DFT results

At the DFT (r2SCAN) level, Zn23CdS4Se20 (R3) shows a computed largest gap near EF of 1.949 eV and a computed energy of the lowest unoccupied state relative to the highest occupied state of 1.949 eV.
According to DFT (r2SCAN), Mg5ZnGe3O12 (P1) has a direction-averaged optical dielectric constant of 2.748 and a n∞ (orientational average) of 1.658.
At the r2SCAN+SOC level, a neutral germanium-on-iridium antisite in Rh3IrGe4 (Pm) (calculated in a cell of 32 atoms) shows an average DOS within approximately ±0.4 eV of the Fermi level of 0.293 states/eV per atom.
At the r2SCAN+D3(BJ)-ATM level, arsenic replacing bismuth (site 3 of 4) in MgBi4O8 (P1) (1 out of 8) shows a substitutional energy of -2.4 eV.
According to hybrid DFT (HSE06), CoAsS (P213) has a formation energy from the elements of -0.5 eV per atom.
At the rVV10 level, a (0001) film of MgGa2 (about 10 Å thick, with In for the outermost Ga) shows a workfunction of 4.3 eV.
At the hybrid DFT (HSE06) level, LaLu2NbO7 (Cmcm) shows an avg. distance from Lu to its 4 NNs of 2.228 Å.
According to hybrid DFT (HSE06), Li2AlGaSe4 (Pc) has a computed electronic band gap of 3.4 eV.
According to hybrid DFT (HSE06), a film with its surfaces parallel to the (110) planes of CaLa4Au5 (slab thickness ca. 10 Å, Miller indices {110} in the underlying cubic lattice, Y substitution at the outermost Ca positions) has a computed electronic band gap of 0.0 eV.
At the hybrid DFT (HSE06) level, Ti2RhN(11-20) surface (R-3m) (film thickness 5.8 Å) shows an average DOS within approximately ±0.2 eV of the Fermi level of 0.565 states/eV per atom.
At the DFT (r2SCAN) level, a neutral fluorine vacancy (site 2 of 3) in AgCu4F8 (C2/m) (calculated in a cell of 26 atoms) shows an average nearest-neighbor outward relaxation at the defect site of 0.024 Å and a maximum host-atom displacement Δr_max of 0.624 Å.
According to hybrid DFT (HSE06), V7W2Mo2(100) surface (C2/m) (film thickness 5.4 Å) (remark: doubtful: it includes the strain energy of another functional's geometry) has a specific surface energy of 3.3 J/m².
At the PET-OMat-S (machine-learned potential) level, CsPbBiCl6 (P312) shows a formation energy from the elements of -1.5 eV per atom.
At the DFT (r2SCAN) level, Cd substituting for Cu in 2H-YCuO2 (P63/mmc) (1 in 8) shows a substitutional energy of 1.4 eV.
According to r2SCAN+rVV10, a neutral Se vacancy (site 4 of 4) in Mo3VSe8 (P-6m2) (36-atom cell) has an average nearest-neighbor outward relaxation at the defect site of -0.001 Å and a maximum host-atom displacement Δr_max of 0.071 Å.
At the PBEsol+SOC level, ErS (Fm-3m) (remark: not the ground state) shows an average DOS within approximately ±0.2 eV of the Fermi level of 3.429 states/eV per atom, a largest on-site spin moment of 2.204 Bohr magnetons and a largest magnitude of the atomic orbital moment μL of 3.434 Bohr magnetons.
At the DFT (PBEsol) level, Re substituting for Pt (10-fold site) in Pt3Ge2 (Cmcm) (8.33% Re) shows an average DOS within approximately ±0.4 eV of the Fermi level of 0.426 states/eV per atom.
At the SCAN0 level, In5GaSe6 (Cm) shows a computed electronic band gap of 2.0 eV.
At the DFT (r2SCAN) level, CrIr8 (I4/mmm) shows a V/N of 14 Å³ per atom.
At the DFT (r2SCAN) level, a film with its surfaces parallel to the (11-20) planes of RbMgCrBr6 (~10 Å thick, outermost Br replaced by I) shows a largest on-site spin moment of 3.006 Bohr magnetons.
At the N12 level, CsSnBi(10-10) surface (P6_3mc) (film thickness 15.8 Å) shows a workfunction of 2.5 eV.
According to rev-vdW-DF2, Li substituting for Mg (8-fold site) in Mg5Au3 (P63/mcm) (1 in 20) (remark: doubtful: it includes the strain energy of another functional's geometry) has a substitutional energy of 0.0 eV.
According to DFT (r2SCAN), sodium replacing lithium (9-fold site) in LiP (P2_1/c) (1 out of 32) has a substitutional energy of 0.5 eV.
According to DFT (LDA), SrCu2In5(010) surface (C2/m) (film thickness 7.8 Å) has an average DOS within approximately ±0.2 eV of the Fermi level of 0.534 states/eV per atom.
According to DFT (PBEsol), P substituting for O in Gd2O3 (Ia-3) (1 in 24) has a lattice parameter a of 10.79 Å and a relative change in volume per atom of 1.875 %.
At the DFT (r2SCAN) level, copper replacing zinc in VIr2Zn (P4/mmm) (1 out of 8) shows a substitutional energy of 0.8 eV.
At the DFT (LDA) level, a neutral germanium vacancy (site 2 of 7) in Ge7Si (Pm) (calculated in a cell of 32 atoms) shows a computed energy of the lowest unoccupied state relative to the highest occupied state of 0.000 eV.
According to r2SCAN+rVV10, zirconium replacing iron in rhombohedral BiFeO3 (1 out of 8) has a net spin magnetization integrated over the cell of 4 Bohr magnetons and a largest on-site spin moment of 3.879 Bohr magnetons.
According to DFT (r2SCAN), a neutral oxygen vacancy (4-fold site) in MgZn2WO6 (R3) (40-atom host supercell, chemical potentials taken from the elemental phases) has a formation energy E_f of 5.0 eV.
At the DFT (r2SCAN) level, La3CoGa3Sn2(10-10) surface (P-62m) (film thickness 12.8 Å) shows an average DOS within approximately ±0.2 eV of the Fermi level of 0.562 states/eV per atom.
According to DFT (r2SCAN), the (110) surface of ScHfIrCu (F-43m) (11.4 Å film) has a nearest-neighbor distance averaged over all atoms of 2.704 Å, a film thickness t from the outermost nuclear positions of 9.419 Å and a separation of the closest pair of atoms of 2.585 Å.
According to PBEsol+DMFT, carbon replacing nitrogen (site 1 of 5) in Hf3TiN4 (C2/m) (1 out of 24) has a maximum dynamically screened moment of a d shell in the paramagnetic state of 0.174 Bohr magnetons and a max. d-shell μ_inst of 1.468 Bohr magnetons.